{"compound": "amorphous Zr2Al2O7", "system": "reaction Zr-O + HBr → Zr-Br + H-O of one molecule with one Zr-O bond, at one 2.11 Å bond picked as typical, with the attacked Zr bonded to 7 O, and the leaving O to 1 Al and 2 Zr at angles of 107° and 115° to the bond", "method": "rev-vdW-DF2 on r2SCAN+rVV10 geometries", "remark": "the same calculation in r2SCAN+rVV10 missed its lab check on reaction energies; a learned potential made the glass; other bonds change too; the search is unsure in glasses with a metal; the molecule falls apart with no barrier; the attacked bond doesn't fully break", "reaction energy (from the free gas and the empty glass, negative if favourable) [eV]": 3.03}
{"compound": "the reaction NiCl2* → NiCl* + Cl* on Si-terminated NiSi2(111) precovered with 8.7 Cl per nm²", "system": "1.15 nm² cell", "method": "r2SCAN+rVV10//rev-vdW-DF2", "remark": "this method puts whole depositions too far uphill; the surface itself rearranges; the layer rearranges into a higher form than its reference, and a lower one may exist", "reaction energy (each species adsorbed separately) [eV]": -0.39}
{"compound": "elementary step CH3C(CH2)CH2* → CH3C(CH)CH2* + H* on the Al/Cu-terminated η2-CuAl(001) surface, with cell axes ordered b < c < a", "method": "rev-vdW-DF2", "remark": "not checked against measurements", "reaction energy (each species adsorbed separately) [eV]": 0.43}
{"compound": "Cl atom transfer from adsorbed NiCl2 to the Al-terminated Ni2Al3(10-11) surface, leaving NiCl*", "method": "optB88-vdW//rev-vdW-DF2", "remark": "this method puts whole depositions too far uphill", "reaction energy (each species adsorbed separately) [eV]": -0.26}
{"compound": "reaction cyclo[C(CH2CH3)(SiI2)CHCHCHCH]* → cyclo[C(CH2CH3)(SiI)CHCHCHCH]* + I* on Ni/Si-terminated NiSi(010) (axes b < a < c)", "method": "r2SCAN+rVV10//rev-vdW-DF2", "remark": "not checked against measurements", "reaction energy (each species adsorbed separately) [eV]": -0.41}
{"compound": "hydrogenated amorphous silicon, with 10% H (modelled as H12Si108)", "system": "reaction Si-Si + CH3OH → Si-OCH3 + H-Si of one molecule with one Si-Si bond, mean over 3 typical bonds", "method": "r2SCAN on r2SCAN+rVV10 geometries", "remark": "the same calculation in r2SCAN+rVV10 missed its lab check on reaction energies; a learned potential made the glass; some cells of the glass have a lower form; many such bonds gave no path; at some sites the attacked bond doesn't fully break; at some sites the search may have missed a lower form", "reaction energy (from the free gas and the empty glass, negative if favourable) [eV]": 1.98}
{"compound": "step SiIOCH(CH3)2* → CH3CH(CH3)O* + SiI* on the (131) surface of C54-TiSi2 (a < b < c) with Si/Ti termination", "method": "rev-vdW-DF2", "remark": "not checked against measurements", "reaction energy (each species adsorbed separately) [eV]": -0.31}
{"compound": "Al(N(CH3)2)3(ad) + RuCl4(ad) → Al(N(CH3)2)3Cl(ad) + RuCl3(ad) on RuAl(110) (Al/Ru-terminated)", "method": "r2SCAN+rVV10//rev-vdW-DF2", "remark": "this method puts whole depositions too far uphill; the slab's lower magnetic state isn't used", "reaction energy (each species adsorbed separately) [eV]": 0.64}
{"compound": "the reaction Ta(N(CH3)2)5(NH3)* → Ta(HN(CH3)2)(N(CH3)2)4(NH2)* on N-terminated ε-TaN(10-11)", "method": "rev-vdW-DF2", "remark": "this method puts whole depositions too far uphill", "reaction energy (each species adsorbed separately) [eV]": -0.97}
{"compound": "amorphous Nb2O5 network", "system": "reaction Nb-O + CH3OH → Nb-OCH3 + H-O of one molecule with one Nb-O bond, at one 2.05 Å bond picked for a low transition state, with the attacked Nb bonded to 6 O, and the leaving O to 2 Nb at an angle of 135° to the bond", "method": "rev-vdW-DF2 on r2SCAN+rVV10 geometries", "remark": "the same calculation in r2SCAN+rVV10 missed its lab check on reaction energies; a learned potential made the glass; the search is unsure in glasses with a metal; the attacked bond doesn't fully break", "reaction energy (from the free gas and the empty glass, negative if favourable) [eV]": 0.09}
{"compound": "AlHCl2(a) → AlCl2(a) + H(a) on the Co(0001) facet", "method": "rev-vdW-DF2", "remark": "this method puts whole depositions too far uphill; a bond is so stretched that an adsorbate may be little more than its pieces", "reaction energy (each species adsorbed separately) [eV]": -0.56}
{"compound": "ZrCl2* → ZrCl* + Cl* on D0₂₃-ZrAl3(110), Al-terminated", "method": "r2SCAN+rVV10//rev-vdW-DF2", "remark": "this method puts whole depositions too far uphill", "reaction energy (each species adsorbed separately) [eV]": 0.11}
{"compound": "Si2H6(ads) → SiH3SiH2(ads) + H(ads) on Me-amd-precovered (2.4 nm⁻²) Ru(10-15)", "system": "1.69 nm² cell, Me-amd: N,N'-dimethylacetamidinate", "method": "RPBE//rev-vdW-DF2", "remark": "not checked against measurements; an adsorbate has partly split; an adsorbed state may be short-lived; it may split as it lands", "reaction energy (each species adsorbed separately) [eV]": -0.33}
{"compound": "CCHCHCC(ads) → CHCHC(ads) + C2(ads) on ScSi(010) (Sc/Si termination, cell axes c < a < b)", "method": "RPBE//rev-vdW-DF2", "remark": "not checked against measurements", "reaction energy (each species adsorbed separately) [eV]": -0.22}
{"compound": "reaction Ti(NH3)Cp2* → Ti(NH2)Cp2* + H* on N/Ti-terminated TiN(100)", "method": "RPBE//rev-vdW-DF2", "remark": "this method puts whole depositions too far uphill", "reaction energy (each species adsorbed separately) [eV]": -0.61}
{"compound": "non-crystalline SiCN hydrogenated to 21 at.% H (cell formula Si46N32C26H28)", "system": "reaction Si-C + H2 → Si-H + H-C of one molecule with one Si-C bond, at one 2.03 Å bond picked for a low transition state, with the attacked Si bonded to 2 N and 2 C, and the leaving C to 4 Si at angles of 112°, 121° and 131° to the bond", "method": "rev-vdW-DF2 on r2SCAN+rVV10 geometries", "remark": "the same calculation in r2SCAN+rVV10 missed its lab check on reaction energies; the glass is a bond-switching model; this glass's gap and easiest reactions may be those of defects", "reaction energy (from the free gas and the empty glass, negative if favourable) [eV]": -0.10}